{"compound": "SrLaZnRuO6", "space_group": "P21", "system": "(011) surface", "method": "r²SCAN", "remark": "may be polar", "surface energy per unit area [J m⁻²]": 1.41}
{"compound": "Ti₆O (112̄1)", "space_group": "P3̄1m, no. 162", "method": "r²SCAN", "surface energy per unit area [J m⁻²]": 2.26}
{"compound": "Zr₅Sn₂C₃ (0001)", "space_group": "R3̄m, no. 166", "method": "GGA-PBEsol", "surface energy per unit area [J m⁻²]": 1.98}
{"compound": "Ti7Al24Sb", "space_group": "P4/mmm", "system": "(100) surface", "method": "r²SCAN", "surface energy per unit area [J m⁻²]": 1.60}
{"compound": "Zr₈C₂N₃ (201̄)", "space_group": "C2/m, no. 12", "method": "r²SCAN", "surface energy per unit area [J m⁻²]": 2.15}
{"compound": "Ba₄MgTa₁₀O₃₀ (010)", "space_group": "Imm2, no. 44", "method": "r²SCAN", "surface energy per unit area [J m⁻²]": 1.64}
{"compound": "AgMg2InS4", "space_group": "Cm", "system": "(11-2) surface", "method": "r²SCAN", "surface energy per unit area [J m⁻²]": 0.53}
{"compound": "beta-magnesium silver antimonide (111)", "space_group": "P4/nmm, no. 129", "method": "r²SCAN", "surface energy per unit area [J m⁻²]": 0.46}